| Crystal | Symmetry | System | Theory | Remark | Result |
|---|---|---|---|---|---|
| C22H15F2O6P | P1, triclinic | - | rVV10 | doubtful | directional harmonic mean hole mass ⟨1/m_h*⟩⁻¹ 2.702 m₀ |
| As2KMg4P | P4/mmm, tetragonal | under 2 GPa | TASK | doubtful | directional harmonic mean hole mass ⟨1/m_h*⟩⁻¹ 0.649 m₀ |
| As2Ba3OZn | P4/mmm, tetragonal | - | r2SCAN | - | directional harmonic mean hole mass ⟨1/m_h*⟩⁻¹ 0.340 m₀; optical transition energy (median) 4.283 eV |
| GaH5Na2 | P4/mmm, tetragonal | keeping the Na2AlH5 lattice | N12 | - | directional harmonic mean hole mass ⟨1/m_h*⟩⁻¹ 0.781 m₀ |
| O7SrTi3 | P2_1/m, monoclinic | - | r2SCAN | - | directional harmonic mean hole mass ⟨1/m_h*⟩⁻¹ 2.305 m₀ |
| CsS2Y | R-3m, rhombohedral | - | r2SCAN | - | directional harmonic mean hole mass ⟨1/m_h*⟩⁻¹ 0.620 m₀ |
| CCl3F3Sn | C2/m, monoclinic | - | r2SCAN+rVV10+SOC | doubtful | directional harmonic mean hole mass ⟨1/m_h*⟩⁻¹ 3.007 m₀ |
| Sr2AsF | R-3m | - | GLLB-SC | doubtful | directional harmonic mean hole mass ⟨1/m_h*⟩⁻¹ 0.860 m₀ |
| Cs3O4V | Imm2, orthorhombic | - | LDA+U | doubtful | directional harmonic mean hole mass ⟨1/m_h*⟩⁻¹ 4.118 m₀ |
| HfSe3Sr | I4/mcm, tetragonal | - | PBEsol | doubtful | directional harmonic mean hole mass ⟨1/m_h*⟩⁻¹ 0.211 m₀ |
| F5KPb2 | I4/mmm, tetragonal | - | LDA | - | directional harmonic mean hole mass ⟨1/m_h*⟩⁻¹ 1.289 m₀ |
| AlLu3O6 | Cmc2_1, orthorhombic | +3.6% equibiaxial strain in (100) | r2SCAN | doubtful | directional harmonic mean hole mass ⟨1/m_h*⟩⁻¹ 1.558 m₀ |
| Ga2Al2NP3 | Cm | - | PBEsol | doubtful: the gap is so narrow that the bands may be inverted | directional harmonic mean hole mass ⟨1/m_h*⟩⁻¹ 0.265 m₀ |
| Ba2N2Os | I4/mmm, tetragonal | - | r2SCAN | - | directional harmonic mean hole mass ⟨1/m_h*⟩⁻¹ 0.470 m₀; Hill shear modulus 26.95 GPa; E_VRH 70.86 GPa; C11 101.5 GPa; C12 40.88 GPa |
| demicheleite-(I) (BiIS) | - | - | rev-vdW-DF2 | doubtful | directional harmonic mean hole mass ⟨1/m_h*⟩⁻¹ 0.683 m₀ |
| GeO4Sn | Cmmm, orthorhombic | +2.4% (100) biaxial strain, out-of-plane dimension fixed | mBEEF | - | directional harmonic mean hole mass ⟨1/m_h*⟩⁻¹ 1.521 m₀; E(ε) − E(0) 15.54 meV atom⁻¹; mean biaxial stress (tension positive) 11.73 GPa |
| montroydite (HgO) | - | - | rev-vdW-DF2 | - | directional harmonic mean hole mass ⟨1/m_h*⟩⁻¹ 1.276 m₀ |
| Cd2HgSnTe4 | P1 | - | PBEsol | - | directional harmonic mean hole mass ⟨1/m_h*⟩⁻¹ 0.340 m₀ |
| C6H8N8O8 | C2/m, monoclinic | under 6 GPa | rVV10 | doubtful: the cell isn't fully relaxed | directional harmonic mean hole mass ⟨1/m_h*⟩⁻¹ 0.967 m₀ |
| C10H14O4Ni | P-1 | - | r2SCAN+rVV10 | doubtful | directional harmonic mean hole mass ⟨1/m_h*⟩⁻¹ 2.591 m₀ |
| GeS2 | I-42d | +1% biaxial strain in the (100) plane | r2SCAN | doubtful | directional harmonic mean hole mass ⟨1/m_h*⟩⁻¹ 0.678 m₀ |
| C6Cl2FN3O6 | C2, monoclinic | under 1.5 GPa | LMBJ | doubtful | directional harmonic mean hole mass ⟨1/m_h*⟩⁻¹ 5.091 m₀ |
| HgMg2SSe3Zn | Cm, monoclinic | - | r2SCAN | - | directional harmonic mean hole mass ⟨1/m_h*⟩⁻¹ 0.386 m₀ |
| CdPb3SSe3 | Imm2 | Imm2 order with 50% unlike pairs | LDA | doubtful: the gap is so narrow that the bands may be inverted | directional harmonic mean hole mass ⟨1/m_h*⟩⁻¹ 0.128 m₀ |
| ScGaWO6 | P-31c | - | r2SCAN | doubtful | directional harmonic mean hole mass ⟨1/m_h*⟩⁻¹ 2.658 m₀ |
| BaNa2S3SeSi | P1, triclinic | - | SG4 | - | directional harmonic mean hole mass ⟨1/m_h*⟩⁻¹ 1.207 m₀ |
| C16H8Te3 | P2_12_12_1, orthorhombic | - | r2SCAN+D3(BJ) | doubtful | directional harmonic mean hole mass ⟨1/m_h*⟩⁻¹ 2.436 m₀ |
| Al3GaGe4Se4 | C2/m, monoclinic | - | LDA | - | directional harmonic mean hole mass ⟨1/m_h*⟩⁻¹ 0.167 m₀; relative energy vs. Pm ordering -0.602 meV atom⁻¹ |
| AlNaSe2 | P-3m1, trigonal | - | mTASK | - | directional harmonic mean hole mass ⟨1/m_h*⟩⁻¹ 0.645 m₀ |
| Cl3CuSn | Pm, monoclinic | - | WC | doubtful | directional harmonic mean hole mass ⟨1/m_h*⟩⁻¹ 1.570 m₀ |
| Mg4Se5Sn | R-3m, rhombohedral | - | PBEsol | - | directional harmonic mean hole mass ⟨1/m_h*⟩⁻¹ 0.608 m₀ |
| CdHgSi2Te8Tl4 | P-42m, tetragonal | - | vdW-DF-cx | - | directional harmonic mean hole mass ⟨1/m_h*⟩⁻¹ 0.615 m₀ |